DFT results

When NbS₂Cl₂ (space group C2/m, no. 12) (temperature: 300) is calculated with Boltzmann equation in r2SCAN+rVV10, the Tr(κ_L)/3 at 300 K from DFT (r2SCAN) and the Boltzmann transport equation is 6.79 W m-1 K-1, the minimum over directions of the lattice thermal conductivity κ_l at 300 K from r2SCAN Boltzmann transport is 1.12 W m-1 K-1, the κ_L,max/κ_L,min (r2SCAN+vdW, 300 K) is 10.5, the mean fractional phonon linewidth ⟨Γ/ω⟩ at T = 300 K from vdW-corrected r²SCAN is 0.9 % and the ratio of coherence conductivity κ_c to total lattice thermal conductivity κ_L at 300 K (BTE with the r2SCAN functional) is 2 %.